Computed values

When trigonal Gd₂GeI₂ in P3̄m1, no. 164 is calculated with r2SCAN with spin–orbit coupling, the gadolinium orbital moment m_orb for the [0.13 0.26 1] spin direction is 0.008 Bohr magnetons.
We ran r2SCAN with spin–orbit coupling on tetragonal CrCuGa₂ in P4/mmm, no. 123 and found that its Cr orbital moment for magnetization along the c axis is -0.018 Bohr magnetons and its Cr orbital moment for magnetization along the a axis is -0.017 Bohr magnetons.
We ran r2SCAN with spin–orbit coupling on monoclinic CsVP₂O₇ in P2₁/c, no. 14 and found that its vanadium orbital moment m_orb for the [0.39 0 1] spin direction is -0.042 Bohr magnetons.
When FeCo2Pt9 in P4/mmm is calculated with r2SCAN with spin–orbit coupling, the Fe orbital moment for magnetization along the c axis is 0.102 Bohr magnetons, the Co orbital moment for magnetization along the c axis is 0.073 Bohr magnetons, the Fe orbital moment for magnetization along the a axis is 0.071 Bohr magnetons and the Co orbital moment for magnetization along the a axis is 0.082 Bohr magnetons.
We ran r2SCAN with spin–orbit coupling on Hf2MnCo2 in Immm and found that its hafnium orbital moment m_orb for the [0 −0.40 1] spin direction is -0.018 Bohr magnetons, its manganese orbital moment m_orb for the [0 −0.40 1] spin direction is 0.008 Bohr magnetons and its manganese orbital moment m_orb for the [0 1 0.19] spin direction is 0.006 Bohr magnetons.
When tetragonal MnNiZn₂ in I4/mmm, no. 139 is calculated with r2SCAN with spin–orbit coupling, the Mn orbital moment for magnetization along the c axis is 0.015 Bohr magnetons, the Ni orbital moment for magnetization along the c axis is 0.018 Bohr magnetons and the Mn orbital moment for magnetization along the a axis is 0.011 Bohr magnetons.
When monoclinic VCr₃As₄ in P2/m, no. 10 is calculated with r2SCAN with spin–orbit coupling, the vanadium orbital moment m_orb for the [0.53 0 1] spin direction is -0.033 Bohr magnetons.
When monoclinic Mn₂HfSe₆ in C2/m, no. 12 is calculated with r2SCAN with spin–orbit coupling, the orbital moment μ_L of Mn for b-axis magnetisation is 0.029 Bohr magnetons.
We ran r2SCAN with spin–orbit coupling on tetragonal Ni₈Rh in I4/mmm, no. 139 and found that its Rh orbital moment for magnetization along the c axis is 0.071 Bohr magnetons and its Rh orbital moment for magnetization along the a axis is 0.068 Bohr magnetons.
When monoclinic Nb₆CoRu₅ in C2/m, no. 12 is calculated with r2SCAN with spin–orbit coupling, the Co orbital magnetic moment (spin quantization axis along [201]) is 0.065 Bohr magnetons and the cobalt orbital moment m_orb for the [0.02 0 1] spin direction is 0.064 Bohr magnetons.
When tetragonal ScFeC₂ in P4/nmm, no. 129 is calculated with r2SCAN with spin–orbit coupling, the Sc orbital moment for magnetization along the c axis is -0.001 Bohr magnetons, the Fe orbital moment for magnetization along the c axis is 0.040 Bohr magnetons, the Sc orbital moment for magnetization along the a axis is -0.002 Bohr magnetons and the Fe orbital moment for magnetization along the a axis is 0.036 Bohr magnetons.
When trigonal FeCo₃Ga₂ in P3̄m1, no. 164 is calculated with r2SCAN with spin–orbit coupling, the Fe orbital moment for magnetization along the c axis is 0.046 Bohr magnetons and the Fe orbital moment for magnetization along the a axis is 0.046 Bohr magnetons.
When orthorhombic MgNiPt₂ in Cmmm, no. 65 is calculated with r2SCAN with spin–orbit coupling, the Ni orbital moment for magnetization along the c axis is 0.034 Bohr magnetons, the Pt orbital moment for magnetization along the c axis is 0.043 Bohr magnetons, the orbital moment μ_L of Ni for b-axis magnetisation is 0.047 Bohr magnetons and the orbital moment μ_L of Pt for b-axis magnetisation is 0.041 Bohr magnetons.
When CoNi2AuN in P4/mmm is calculated with r2SCAN with spin–orbit coupling, the Au orbital moment for magnetization along the a axis is 0.010 Bohr magnetons.
When orthorhombic V₂Pd₆Zn in Fmmm, no. 69 is calculated with r2SCAN with spin–orbit coupling, the orbital moment μ_L of V for b-axis magnetisation is 0.024 Bohr magnetons and the V orbital moment for magnetization along the c axis is 0.020 Bohr magnetons.
When orthorhombic MnIn₂Cl₄ in Pbam, no. 55 is calculated with r2SCAN with spin–orbit coupling, the Mn orbital moment for magnetization along the c axis is 0.005 Bohr magnetons and the Mn orbital moment for magnetization along the a axis is 0.005 Bohr magnetons.
We ran r2SCAN with spin–orbit coupling on triclinic FeCo₅ in P1̄, no. 2 and found that its iron orbital moment m_orb for the [1 −0.56 0.14] spin direction is 0.052 Bohr magnetons and its iron orbital moment m_orb for the [0 0.44 1] spin direction is 0.053 Bohr magnetons.
We ran r2SCAN with spin–orbit coupling on orthorhombic FeRh₄Zn₃ in Pmmm, no. 47 and found that its Fe orbital moment for magnetization along the a axis is 0.059 Bohr magnetons and its Fe orbital moment for magnetization along the c axis is 0.054 Bohr magnetons.
We ran r2SCAN with spin–orbit coupling on orthorhombic V₂RhGa in Pmmn, no. 59 and found that its vanadium orbital moment m_orb for the [0.02 0 1] spin direction is -0.008 Bohr magnetons and its vanadium orbital moment m_orb for the [1 0 −0.01] spin direction is -0.010 Bohr magnetons.
We ran r2SCAN with spin–orbit coupling on Ti3Fe4Si4 in Immm and found that its Fe orbital moment for magnetization along the c axis is 0.047 Bohr magnetons and its Fe orbital moment for magnetization along the a axis is 0.047 Bohr magnetons.
We ran r2SCAN with spin–orbit coupling on CoRh2Al4 in P4/mmm and found that its Co orbital moment for magnetization along the c axis is 0.035 Bohr magnetons.
When CrRhSe4 in C2/m is calculated with r2SCAN with spin–orbit coupling, the chromium orbital moment m_orb for the [−0.30 0 1] spin direction is -0.014 Bohr magnetons, the rhodium orbital moment m_orb for the [−0.30 0 1] spin direction is 0.001 Bohr magnetons, the orbital moment μ_L of Cr for b-axis magnetisation is -0.016 Bohr magnetons and the orbital moment μ_L of Rh for b-axis magnetisation is 0.002 Bohr magnetons.
We ran r2SCAN with spin–orbit coupling on monoclinic KLiMnN₂ in C2/m, no. 12 and found that its orbital moment μ_L of Mn for b-axis magnetisation is -0.007 Bohr magnetons and its manganese orbital moment m_orb for the [0.47 0 1] spin direction is -0.008 Bohr magnetons.
When orthorhombic WCoNiRu in Pmmm, no. 47 is calculated with r2SCAN with spin–orbit coupling, the orbital moment μ_L of W for b-axis magnetisation is -0.015 Bohr magnetons.
We ran r2SCAN with spin–orbit coupling on Pd2PtAg in R-3m and found that its Pd orbital moment for magnetization along the c axis is 0.029 Bohr magnetons, its Pt orbital moment for magnetization along the c axis is 0.056 Bohr magnetons, its Pd orbital moment for magnetization along the a axis is 0.005 Bohr magnetons and its Pt orbital moment for magnetization along the a axis is 0.111 Bohr magnetons.
When TaFe2Pt9 in P4/mmm is calculated with r2SCAN with spin–orbit coupling, the Fe orbital moment for magnetization along the a axis is 0.069 Bohr magnetons and the orbital moment μ_L of Fe for b-axis magnetisation is 0.066 Bohr magnetons.
When Fe2TaGe in Fm-3m is calculated with r2SCAN with spin–orbit coupling, the Fe orbital moment for magnetization along the c axis is 0.056 Bohr magnetons and the Fe orbital moment for magnetization along the a axis is 0.043 Bohr magnetons.
When monoclinic FeRh₄ in C2/m, no. 12 is calculated with r2SCAN with spin–orbit coupling, the iron orbital moment m_orb for the [−0.56 0 1] spin direction is 0.069 Bohr magnetons and the orbital moment μ_L of Fe for b-axis magnetisation is 0.057 Bohr magnetons.
We ran r2SCAN with spin–orbit coupling on tetragonal VFe₆Si in P4/mmm, no. 123 and found that its Si orbital moment for magnetization along the c axis is -0.002 Bohr magnetons and its Si orbital moment for magnetization along the a axis is -0.003 Bohr magnetons.
When trigonal Gd₂GeCl₂ in P3̄m1, no. 164 is calculated with r2SCAN with spin–orbit coupling, the gadolinium orbital moment m_orb for the [0.08 0.17 1] spin direction is 0.012 Bohr magnetons.
We ran r2SCAN with spin–orbit coupling on orthorhombic CoRuRh₂ in Pmmm, no. 47 and found that its Rh orbital moment for magnetization along the a axis is -0.002 Bohr magnetons and its orbital moment μ_L of Rh for b-axis magnetisation is 0.010 Bohr magnetons.
When tetragonal TiVMn₂ in P4/mmm, no. 123 is calculated with r2SCAN with spin–orbit coupling, the Mn orbital moment for magnetization along the c axis is 0.010 Bohr magnetons, the Ti orbital moment for magnetization along the a axis is -0.014 Bohr magnetons and the Mn orbital moment for magnetization along the a axis is 0.010 Bohr magnetons.